[DD-PBE0 on HSE06 geometries] Al1 N1, vacancy–beryllium complex (V_{N}–Be_{Al}), charge -1, spin 1/2, about Cs symmetry, nucleus: Be with 3 N at 1.71 to 1.72 Å, part of the defect, 3.39 Å from the atom with the most spin: A_iso(⁹Be) = 0.33 MHz, ⁹Be anisotropic hyperfine parameter b (A∥ = a + 2b) = -0.18 MHz, ⁹Be nuclear quadrupolar coupling constant C_Q = 1.93 MHz, Voronoi spin population of the atom = 0.007 electrons